Computed values

DD-PBE0 on HSE06 geometries predicts that Nb at the Hf position (Nb<sub>Hf</sub>) in m-HfO<sub>2</sub> (charge -1, spin 1, about C1 symmetry, nucleus: Hf with 7 O at 2.06 to 2.25 Å, 3.38 Å from the atom with the most spin) (remark: hardly checked against measurements for such a metal; the isotropic part lacks core polarization) has an isotropic hyperfine coupling constant of ¹⁷⁷Hf of 3.46 MHz and a ¹⁷⁷Hf dipolar HFC A<sub>dip</sub> (A∥ = A<sub>iso</sub> + 2A_dip) of 0.20 MHz.